Ni2PdZn8 [C2/m, No. 12] by r²SCAN -> unscreened plasma energy of free electrons 6.20 eV, least unscreened plasma energy over polarisations 5.40 eV, lowest plasmon 13.56 eV, plasmonic quality −ε1/ε2 at 633 nm 0.25, sunlight absorbed by an opaque piece 32 %, daylight through a 10 nm film 24 %
La3MgN [Cmmm, No. 65] by r2SCAN+rVV10 -> unscreened plasma energy of free electrons 2.93 eV, least unscreened plasma energy over polarisations 2.47 eV, lowest plasmon 10.92 eV, plasmonic quality −ε1/ε2 at 633 nm 0.53, sunlight absorbed by an opaque piece 41 %, daylight through a 10 nm film 36 %
LaCuAu11 [C2/m, No. 12] by r²SCAN -> unscreened plasma energy of free electrons 4.56 eV, least unscreened plasma energy over polarisations 3.91 eV, plasmonic quality −ε1/ε2 at 633 nm 0.72, sunlight absorbed by an opaque piece 32 %, daylight through a 10 nm film 33 %, width of hyperbolic range 0.00 eV
Ca3Ag2Au9 [Immm] by r²SCAN -> unscreened plasma energy of free electrons 4.30 eV, least unscreened plasma energy over polarisations 3.69 eV, lowest plasmon 7.80 eV, plasmonic quality −ε1/ε2 at 633 nm 0.92, sunlight absorbed by an opaque piece 33 %, daylight through a 10 nm film 40 %
Nb4RhC2 [Cmcm, No. 63] by r²SCAN -> unscreened plasma energy of free electrons 3.20 eV, least unscreened plasma energy over polarisations 2.38 eV, lowest plasmon 21.57 eV, plasmonic quality −ε1/ε2 at 633 nm 0.08, sunlight absorbed by an opaque piece 40 %, daylight through a 10 nm film 22 %
Fe4RhPt [F-43m, No. 216] by r²SCAN -> unscreened plasma energy of free electrons 4.87 eV, lowest plasmon 20.21 eV, sunlight absorbed by an opaque piece 40 %, daylight through a 10 nm film 17 %, mean interband ε2 from 800 to 2500 nm 31
Y5AsSe5 [C2/m, No. 12] by r2SCAN+rVV10 -> unscreened plasma energy of free electrons 3.73 eV, least unscreened plasma energy over polarisations 3.22 eV, lowest plasmon 1.58 eV, width of clear window above plasmon 0.72 eV, sunlight absorbed by an opaque piece 63 %, daylight through a 10 nm film 85 %
Ba2ZnGa4Al3 [P-4m2, No. 115] by r²SCAN -> unscreened plasma energy of free electrons 3.93 eV, least unscreened plasma energy over polarisations 2.83 eV, lowest plasmon 11.94 eV, sunlight absorbed by an opaque piece 40 %, daylight through a 10 nm film 17 %, width of hyperbolic range 0.00 eV
Zr5Mn4Fe [P4/mmm, No. 123] by r²SCAN -> unscreened plasma energy of free electrons 4.76 eV, least unscreened plasma energy over polarisations 3.70 eV, lowest plasmon 16.01 eV, plasmonic quality −ε1/ε2 at 633 nm 0.10, sunlight absorbed by an opaque piece 41 %, daylight through a 10 nm film 35 %
TaVGe [Pnma, No. 62] by r²SCAN -> unscreened plasma energy of free electrons 2.95 eV, least unscreened plasma energy over polarisations 2.49 eV, lowest plasmon 20.82 eV, sunlight absorbed by an opaque piece 43 %, daylight through a 10 nm film 24 %, width of hyperbolic range 0.00 eV
CsAgCl3 [I4/mmm, No. 139] by r2SCAN+rVV10 -> unscreened plasma energy of free electrons 2.18 eV, least unscreened plasma energy over polarisations 1.71 eV, lowest plasmon 2.17 eV, width of clear window above plasmon 0.00 eV, plasmonic quality −ε1/ε2 at 633 nm 0.44, sunlight absorbed by an opaque piece 60 %
D03 Fe3Ni by r²SCAN -> unscreened plasma energy of free electrons 6.75 eV, lowest plasmon 7.03 eV, plasmonic quality −ε1/ε2 at 633 nm 0.29, sunlight absorbed by an opaque piece 33 %, daylight through a 10 nm film 19 %, mean interband ε2 from 800 to 2500 nm 28